Simulation summary

r2SCAN with half a core hole predicts that the O atom (of those within 4 Å) whose 1s level changes most at an O vacancy (charge 0) in In<sub>2</sub>O<sub>3</sub> in the amorphous phase (remark: such values missed their lab check; a learned potential made the glass; most sites may ionize in a larger cell; some sites aren't minima in HSE06; some sites include a lasting rearrangement of the glass) has a mean shift of the O K-edge absorption onset relative to the same atom in the defect-free structure (21 sites) of -0.40 eV, a displacement of the oxygen K-edge absorption threshold energy from the same atom's defect-free value, minimum over 21 sites of -0.98 eV, an O K-edge absorption onset shift relative to the same atom without the defect, maximum over 21 sites of 0.20 eV, a 1σ dispersion of the change in onset position of the oxygen K absorption edge over 21 sites of 0.34 eV, an O K-edge XANES onset-energy shift relative to the defect-free host at the same atom, averaged over the 8 sites coordinated by 3 In of -0.40 eV and an O K-edge XANES onset-energy shift relative to the defect-free host at the same atom, averaged over the 13 sites coordinated by 4 In of -0.40 eV.
LC-ωPBE gives a silicon dangling bond back-bonded to three oxygen atoms near the interface of SiO<sub>2</sub> with Si<sub>0.75</sub>Ge<sub>0.25</sub>(001) coherently strained to Si (3.6 Å into the amorphous SiO2 from interface 2, total charge 0, reaction: Si• + NH3 → Si-NH2 + H) (remark: one path at one site in one model; the bonds that change differ from those named; the products have a lower arrangement; not checked against measurements) a final-state energy on the reaction path, measured from the unreacted neutral dangling bond and isolated NH<sub>3</sub> of -0.12 eV.
HISS predicts that Mg on Ga's site next to a vacancy of Ga in β-Ga2O3 [C2/m] (on the Ga site with 4 O neighbours at a mean 1.84 Å and the Ga site with 4 O neighbours at a mean 1.84 Å, net spin 2 μB at charge +2 and 1 μB at charge +1) (remark: the same atoms are lower as another defect; this method missed its lab check) has a (+2/+1) charge transition level above the VBM of 1.21 eV and a (+2/+1) charge transition level below the CBM of 4.18 eV.
rev-vdW-DF2 predicts that the reaction Al(CH3CH(CH2)CH3)2(Cp)* → Al(CH3CH(CH2)CH3)(Cp)* + CH3CH(CH2)CH3* on Al/Co-terminated CoAl(110) (remark: this method missed its lab check; an adsorbate's ring lies on the surface, and has nearly left its metal) has a transition-state energy relative to the adsorbed reactant of 0.36 eV.
r2SCAN ΔSCF gives C on As's site next to Te on As's site in zinc-blende AlAs [F-43m] (charge 0, atom: Te with 4 Al at 2.67 to 2.77 Å, part of the defect) (remark: such values missed their lab check, which had only other elements; one k-point can split like atoms by about 0.3 eV) a Te 3d BE shift referenced to the tellurium-on-arsenic defect with charge +1 of -0.38 eV, an initial-state component of the Te 3d XPS chemical shift, referenced to tellurium substituting for arsenic in the +1 charge state of -0.37 eV and a final-state contribution to the Te 3d core-level shift relative to Te on the As site in charge state +1 of -0.01 eV.
HSE06 predicts that interstitial Pt in BiSbTe3 [P2/m] (an ordered alloy, with the pure elements as reservoirs) (remark: an unsure finite-size correction; a lower state may be missing; a hybrid suits this metal reservoir poorly; not checked against measurements) has a defect formation energy at mid-gap of 0.18 eV, a stable charge state q at midgap E<sub>F</sub> of 0.00 e and a formation energy (charge 0, Fermi level at VBM) of 0.18 eV.
PBEsol ΔSCF on r2SCAN+rVV10 geometries predicts that a Si atom (bonded to 2 H and N, and to O of the surface) of intact adsorbed trisilylamine on bare monoclinic HfO2(-111) (coverage 0.76 per nm²) (remark: not checked against measurements; at best metastable, as a reacted form is lower) has a ΔE<sub>B</sub>(Si 2p3/2) relative to gaseous SiH<sub>3</sub>(NSi<sub>2</sub>H<sub>6</sub>) (reference Si bound to 3 H and N) of -1.10 eV.
r2SCAN+rVV10 predicts that the ligand transfer Cl* + SiI(CH3)3 → I* + SiCl(CH3)3, which hands I to a top Cu atom (originally bonded to 3 Cl) on CuCl(110) (lateral cell area of 1.60 nm²) (remark: the whole slab distorted, so it may not be the real surface) has a change in zero-point energy from the adsorbed state to the transition state of 0.00 eV, a zero-point correction to the apparent activation barrier, measured from the separated reactants of 0.02 eV, a ΔZPE_ads (before reaction) of 0.02 eV and a ΔE<sub>ZPE</sub> for the reaction, from isolated reactants to isolated products of 0.00 eV.